Q: What does r²SCAN give for F2 S1 Th1 [Pmmn, orthorhombic]?
A: The conduction-band effective mass along b is 2.3 m₀, the electron effective mass along [100] is 6.0 m₀ and the electron mass parallel to the c-axis is 8.0 m₀.

Task: estimate the r²SCAN result for Fe(IO3)3 (iron(III) iodate) [P6_3, hexagonal].
Answer: effective mass of conduction electrons within the a–b plane 22 m₀ and electron mass parallel to the c-axis 13 m₀

Task: estimate the r2SCAN+rVV10 result for CH3LiO3 (lithium formate monohydrate) [Pna2_1, orthorhombic].
Answer: conduction-band effective mass along b 2.9 m₀, electron effective mass along [100] 3.5 m₀ and electron mass parallel to the c-axis 4.5 m₀

Task: estimate the r2SCAN+rVV10 result for Cl4 Cs1 [P2_1/c, monoclinic].
Answer: conduction-band effective mass along b 47 m₀

Q: What does r2SCAN+rVV10 give for C18H15ClN2O2S [P-1]?
A: The electron m* at 14° relative to [1−10] is 3.2 m₀, the electron m* at 11° relative to [111] is 15 m₀ and the electron m* at 23° relative to [01−1] is 20 m₀.

Q: What does r2SCAN+rVV10 give for portlandite (calcium hydroxide)?
A: The effective mass of conduction electrons within the a–b plane is 0.48 m₀ and the electron mass parallel to the c-axis is 0.55 m₀.

Task: estimate the r2SCAN+rVV10 result for Br6 Cs2 Cu2 Mg1 [C2/m, monoclinic].
Answer: conduction-band effective mass along b 0.26 m₀, electron effective mass along [100] 0.26 m₀ and electron effective mass perpendicular to the ab plane 0.37 m₀

Q: What does r2SCAN+rVV10 give for As2 Ca1 Hg1 Sr1 [Cmc2_1, orthorhombic]?
A: The electron mass parallel to the c-axis is 0.11 m₀, the electron effective mass along [100] is 0.13 m₀ and the conduction-band effective mass along b is 0.16 m₀.